DFT results

crystal & system & method & remark & transition-state energy (relative to the separated reactants) [eV] & activation barrier (from the adsorbed state) [eV] & shift of the transition-state energy by the inhibitor (inhibited less uninhibited surface, each at its best site) [eV] \\
\hline
amorphous SiO$_2$ surface bearing 4.1 OH groups per nm² & reaction O-H* + Ru(cymene)(chd) → O-Ru(chd)(cymene·H)* (Ru(cymene)(chd) = (1,3-cyclohexadiene)(p-cymene)ruthenium) at a full inhibitor layer of bis(dimethylamino)dimethylsilane (bound by SiMe2(NMe2)2 + H* → SiC4H12N* + C2H7N; 2.1 per nm²), 1.45 nm² cell & HSE06-D3(BJ)//r2SCAN+rVV10 & not checked against measurements; from a constrained structure, not a true saddle; one patch of a glass that a learned potential made; the slab has a lower form & 1.55 & 2.40 & 1.19 \\